| formula | functional | remark | result |
|---|---|---|---|
| amorphous 85.1HfO2·6.4Lu2O3·8.5TiO2 | r²SCAN+rVV10 | a learned potential made the glass | Born effective charge averaged over Hf atoms 5.01 e; Born effective charge averaged over Lu atoms 3.89 e; Born effective charge averaged over O atoms -2.51 e; Born effective charge averaged over Ti atoms 4.81 e |
| amorphous Ga20Ge34Te30Se16 | r²SCAN+rVV10 | a learned potential made the glass | Born effective charge averaged over Ga atoms 2.35 e; Born effective charge averaged over Ge atoms 1.23 e; Born effective charge averaged over Se atoms -2.28 e; Born effective charge averaged over Te atoms -1.74 e |
| amorphous 72.4Ta2O5·27.6ZrO2 | r²SCAN+rVV10 | a learned potential made the glass | Born effective charge averaged over O atoms -2.50 e; Born effective charge averaged over Ta atoms 6.11 e; Born effective charge averaged over Zr atoms 5.55 e |
| amorphous 68.4SiO2·15.1Li2O·10.5B2O3·5.9La2O3 | r²SCAN+rVV10 | a learned potential made the glass | Born effective charge averaged over B atoms 2.23 e; Born effective charge averaged over La atoms 3.86 e; Born effective charge averaged over Li atoms 1.07 e; Born effective charge averaged over O atoms -1.71 e; Born effective charge averaged over Si atoms 3.21 e |
| amorphous 72.6SnO2·19Ga2O3·8.3ZnO | r²SCAN+rVV10 | a learned potential made the glass | Born effective charge averaged over Ga atoms 3.10 e; Born effective charge averaged over O atoms -2.06 e; Born effective charge averaged over Sn atoms 4.10 e; Born effective charge averaged over Zn atoms 2.25 e |
| amorphous 41.8Al2O3·50.7SiO2·7.5Y2O3 | r²SCAN+rVV10 | a learned potential made the glass | Born effective charge averaged over Al atoms 2.75 e; Born effective charge averaged over O atoms -1.79 e; Born effective charge averaged over Si atoms 3.20 e; Born effective charge averaged over Y atoms 3.56 e |
| amorphous Al67Y33 oxide | r²SCAN+rVV10 | a learned potential made the glass | Born effective charge averaged over Al atoms 2.71 e; Born effective charge averaged over O atoms -2.02 e; Born effective charge averaged over Y atoms 3.64 e |
| amorphous Ga50Si30W20 oxide | r²SCAN+rVV10 | a learned potential made the glass | Born effective charge averaged over Ga atoms 2.98 e; Born effective charge averaged over O atoms -1.75 e; Born effective charge averaged over Si atoms 3.39 e; Born effective charge averaged over W atoms 4.54 e |
| amorphous (ZnO)0.773(In2O3)0.147(Ga2O3)0.08 | r²SCAN+rVV10 | a learned potential made the glass | Born effective charge averaged over Ga atoms 2.85 e; Born effective charge averaged over In atoms 3.18 e; Born effective charge averaged over O atoms -2.07 e; Born effective charge averaged over Zn atoms 2.10 e |
| amorphous 75SnO2·19Ga2O3·6ZnO | r²SCAN+rVV10 | a learned potential made the glass | Born effective charge averaged over Ga atoms 3.10 e; Born effective charge averaged over O atoms -2.06 e; Born effective charge averaged over Sn atoms 4.10 e; Born effective charge averaged over Zn atoms 2.28 e |
| amorphous 50MgO·50ZrO2 | r²SCAN+rVV10 | a learned potential made the glass | Born effective charge averaged over Mg atoms 2.10 e; Born effective charge averaged over O atoms -2.32 e; Born effective charge averaged over Zr atoms 4.85 e |
| amorphous Si46N19H35 (at.%, mass density 1.956 g cm⁻³) | r²SCAN+rVV10 | a learned potential made the glass | Born effective charge averaged over H atoms -0.50 e; Born effective charge averaged over N atoms -2.73 e; Born effective charge averaged over Si atoms 1.51 e |
| amorphous (HfO2)0.64(SiO2)0.22(ZrO2)0.14 | r²SCAN+rVV10 | a learned potential made the glass | Born effective charge averaged over Hf atoms 4.90 e; Born effective charge averaged over O atoms -2.32 e; Born effective charge averaged over Si atoms 3.59 e; Born effective charge averaged over Zr atoms 5.04 e |
| amorphous 32.9BaO-13.3Bi2O3-53.8SiO2 (mol%) | r²SCAN+rVV10 | a learned potential made the glass | Born effective charge averaged over Ba atoms 2.73 e; Born effective charge averaged over Bi atoms 3.58 e; Born effective charge averaged over O atoms -1.97 e; Born effective charge averaged over Si atoms 3.18 e |
| amorphous 66.7GeO2·33.3Ta2O5 | r²SCAN+rVV10 | a learned potential made the glass | Born effective charge averaged over Ge atoms 3.74 e; Born effective charge averaged over O atoms -2.13 e; Born effective charge averaged over Ta atoms 5.81 e |
| amorphous 61SiO2·18.8Al2O3·11Li2O·9.1BaO | r²SCAN+rVV10 | a learned potential made the glass | Born effective charge averaged over Al atoms 2.69 e; Born effective charge averaged over Ba atoms 2.59 e; Born effective charge averaged over Li atoms 1.07 e; Born effective charge averaged over O atoms -1.70 e; Born effective charge averaged over Si atoms 3.11 e |